Q: What does r2SCAN meta-GGA give for tetragonal InGaN2 in P-4m2?
A: The mean atomic volume is 13 Å³ per atom.

Q: What does r2SCAN meta-GGA give for monoclinic Cd2SbBr2 in P21/c?
A: The ΔEf is -0.7 eV atom⁻¹.